* Ta<sub>3</sub>ZrC<sub>4</sub> in Pmmm, neutral vacancy on the tantalum sublattice (VTa) (site 2 of 2), 32-atom cell: HISS N(E) within ~0.4 eV of E<sub>F</sub> 0.178 states/eV per atom
* Zn<sub>5</sub>MgSeTe<sub>5</sub> in P3m1, neutral native magnesium interstitial (Mg<sub>i</sub>), 36-atom cell: PBE0-1/3 theoretical width of the largest electronic gap close to E<sub>F</sub> 2.318 eV, theoretical HOMO-LUMO gap 2.318 eV
* Mo6BiSe8 in R-3, W substituting for Mo, 1 in 12: r²SCAN+rVV10 substitution energy 0.57 eV
* (001) PdScY surface in Pnma, 4.2 Å film: MS1 N(E) within ~0.2 eV of E<sub>F</sub> 0.701 states/eV per atom
* VCaNaO<sub>4</sub> in Cmcm, substitutional zirconium impurity at the vanadium site (Zr<sub>V</sub>), 1 in 4: HSE (remark: doubtful: it includes the strain energy of another functional's geometry) substitution energy 2.36 eV
* Zr<sub>4</sub>Hf<sub>2</sub>CN<sub>5</sub> in Pmmm: r²SCAN a 3.241 angstrom, length of lattice vector b 4.581 angstrom, c lattice constant 9.758 angstrom
* (010) ZnHf<sub>5</sub> surface in Cmmm, 6.5 Å film: r²SCAN N(E) within ~0.2 eV of E<sub>F</sub> 1.829 states/eV per atom
* BaSI in C2/m: HSE theoretical smallest valence-to-conduction band gap at the same k-point 2.819 eV, harmonic mean of the directional hole effective masses 1.737 m_e
* CuPdHf<sub>4</sub> in Cmmm: MS-PBEl N(E) within ~0.4 eV of E<sub>F</sub> 0.620 states/eV per atom
* orthorhombic Zn3SSeTe in Imm2: rSCAN (remark: doubtful: it includes the strain energy of another functional's geometry) enthalpy of formation -0.75 eV per atom
* (10-10) CoIrTa surface in P6<sub>3</sub>/mmc, 14.6 Å film: HISS+SOC N(E) within ~0.2 eV of E<sub>F</sub> 0.325 states/eV per atom
* Zn<sub>3</sub>Zr<sub>3</sub>N in Fd-3m: r²SCAN enthalpy of formation -0.85 eV per atom
* (11-20) ZnV<sub>2</sub>N surface in R-3m, 4.3 Å film: optB88-vdW N(E) within ~0.2 eV of E<sub>F</sub> 0.697 states/eV per atom
* CoTi<sub>6</sub>S<sub>2</sub> in P31m, neutral vacancy on the titanium sublattice (VTi) (12-fold site), 27-atom cell: GGA-PBEsol N(E) within ~0.4 eV of E<sub>F</sub> 0.834 states/eV per atom
* LiBa2RuO6 in Fm-3m, (110) surface, 11.3 Å film: optB88-vdW net spin moment 0.08 μB/atom
* AlZn<sub>2</sub>AgTe<sub>4</sub> in I-42m, substitutional gallium impurity at the aluminum site (GaAl), 1 in 4: SevenNet-l3i5 (machine-learned potential) substitution energy 0.34 eV
* Cr<sub>5</sub>Mo<sub>4</sub> in I4/mmm, neutral vacancy on the molybdenum sublattice (VMo), 27-atom cell: r²SCAN N(E) within ~0.4 eV of E<sub>F</sub> 0.752 states/eV per atom
* Al<sub>9</sub>CuMo<sub>2</sub> in P312, neutral copper antisite on the molybdenum site (CuMo) (next to 12 Al), 36-atom cell: HSE N(E) within ~0.4 eV of E<sub>F</sub> 0.280 states/eV per atom
* (110) Ru<sub>3</sub>Ti<sub>2</sub>Sc surface in P4/mmm, 8.7 Å film: HISS theoretical band gap 0.00 eV
* LuO<sub>2</sub> in C2/m, substitutional calcium impurity at the lutetium site (CaLu), 1 in 8: r²SCAN+rVV10 total spin moment per cell 1 Bohr magnetons, largest atomic spin magnetic moment 0.103 Bohr magnetons
* ScYO<sub>2</sub> in R-3m, substitutional bismuth impurity at the scandium site (BiSc), 1 in 7: r²SCAN (remark: doubtful: the run may have ended in a false, metastable or unconverged electronic or spin state) substitution energy 1.14 eV
* VMg<sub>2</sub>I<sub>6</sub> in C2/m: r²SCAN+D3(BJ) net spin moment 0.33 μB/atom
* PbTe in P6<sub>3</sub>/mmc: r²SCAN a 4.548 angstrom, c lattice constant 7.920 angstrom, crystallographic density D<sub>x</sub> 7.837 g/cc, average nearest-neighbor distance ⟨d<sub>NN</sub>⟩ 3.289 angstrom, mean separation ⟨d⟩ between lead and its 6 closest neighbors 3.289 angstrom; vs observed: PbTe (cubic, Fm-3m): density 8219 kg/m³ (300 K)
* Cu<sub>2</sub>RbBr<sub>3</sub> in Cmcm, neutral native copper interstitial (Cu<sub>i</sub>), 24-atom cell: r²SCAN+D3(BJ) total spin moment per cell 0.994 Bohr magnetons, largest atomic spin magnetic moment 0.194 Bohr magnetons
* AuNi<sub>3</sub>La<sub>2</sub>As<sub>4</sub> in P-4m2, neutral hydrogen at an interstitial site (H<sub>i</sub>), 30-atom cell, from the pure elements: AM05 (remark: doubtful: it includes the strain energy of another functional's geometry) E<sub>form</sub> 0.24 eV
* Al<sub>4</sub>Ga<sub>4</sub>AsSb<sub>7</sub> in P1, neutral arsenic antisite on the gallium site (AsGa) (site 1 of 4), 32-atom cell, from the pure elements: HSE (remark: doubtful: it includes the strain energy of another functional's geometry) E<sub>form</sub> 1.77 eV
* (11-20) ordered In<sub>0.75</sub>Ga<sub>0.25</sub>Te surface in R-3m, 8.6 Å film: HISS N(E) within ~0.2 eV of E<sub>F</sub> 0.254 states/eV per atom
* (110) PtV<sub>2</sub> surface in I4/mmm, 9.3 Å film: GGA-PBEsol E<sub>vac</sub> − E<sub>F</sub> 4.63 eV
* ScNaP<sub>2</sub>O<sub>7</sub> in C2: GGA-PBEsol harmonic mean of the directional hole effective masses 2.817 m_e
* ZnCu<sub>3</sub>Mg<sub>2</sub> in P6<sub>3</sub>/mmc, substitutional gold impurity at the zinc site (AuZn), 1 in 6: r²SCAN N(E) within ~0.4 eV of E<sub>F</sub> 0.341 states/eV per atom
* MnPd14Cu in P4/mmm, Pt substituting for Pd (site 4 of 5), 1 in 28: SevenNet-0 (machine-learned potential) substitution energy -0.18 eV
* Fe7Ir in P4/mmm, Mn substituting for Ir, 1 in 4: r²SCAN N(E) within ~0.4 eV of E<sub>F</sub> 0.662 states/eV per atom, near-E<sub>F</sub> spin polarization -48.96 %, total spin moment per cell 81.96 Bohr magnetons, largest atomic spin magnetic moment 3.483 Bohr magnetons